* Ba$_2$AcPt [P4/nmm]: r²SCAN formation energy -0.64 eV atom⁻¹
* La$_2$Pd$_4$GaGe$_3$ [P-4m2], (101) surface plane: r²SCAN surface energy σ 1.26 J m-2
* Bi2Ti4O11 [C2/m], (110) surface: band alignment (HSE06, as a correction to r2SCAN+rVV10) HSE06 driving force for photocatalytic H₂ evolution at pH 7 0.72 eV, band-edge overpotential for oxygen evolution χ(O₂) at pH 7 (HSE06) 1.63 eV, lesser of the H₂ and O₂ evolution margins in neutral water at the lowest-energy facet with the HSE06 hybrid functional 0.72 eV
* Y$_{16}$CrMo$_{15}$O$_{48}$ [P-1]: r2SCAN+U shear elastic modulus 73 GPa, tensile modulus 193 GPa
* Nb$_2$CuAl$_3$ [R-3m]: r²SCAN K$_0$ 163 GPa
* Al2Te3 [R-3m]: HSE06 theoretical energy gap 0.00 eV; vs experiment: Al2Te3 (phase not stated): band gap 2.4 eV
* Tl4V2O7 [P-3m1]: r2SCAN+rVV10 formation energy -1.88 eV atom⁻¹
* Ag$_2$GaAlO$_4$ [P-3m1]: the study of doping limits (r2SCAN, against HSE06's band edges) p-type doping limit relative to the valence band maximum -0.41 eV
* Ti$_6$O$_7$ [R-3]: r²SCAN average volume per atom 10.0 Å³ per atom
* Ni$_5$S$_8$ [F-43m], (111) surface plane, no spin: r2SCAN+rVV10 surface energy σ 0.79 J m-2
* Y$_2$ZnO$_4$ [C2/m]: r²SCAN shear elastic modulus 59 GPa, tensile modulus 155 GPa
* Cu2ZnSiSe2S2 [Pc], (010) surface: r²SCAN surface energy σ 0.36 J m-2
* Sr$_{23}$BeHf$_4$O$_{32}$ [Cmmm]: r²SCAN magnetization M 0.00 μ_B/atom
* BeCdSn$_2$As$_4$ [I-42m]: r²SCAN magnetization M 0.00 μ_B/atom
* SrGa$_2$Te$_2$Se$_2$ [Cccm], (011) surface plane: the study of adsorption in HSE06+D4 (starting from r2SCAN+rVV10's structures) ΔE$_{ads}$ of O (HSE06-D4) 1.12 eV, ΔE$_{ads}$ of S (HSE06-D4) -0.02 eV, E$_{ads}$(O) − E$_{ads}$(S) (HSE06+D4) 1.143 eV
* Nb$_3$MoSe$_8$ [Pm]: r2SCAN+rVV10 formation energy -0.93 eV atom⁻¹